{"compound": "rhombohedral Sc6Se5", "space_group": "R3m", "method": "DFT (r2SCAN)", "bulk modulus B [GPa]": 80}
{"compound": "mariinskite (beryllium chromite)", "method": "r²SCAN+U", "bulk modulus B [GPa]": 222}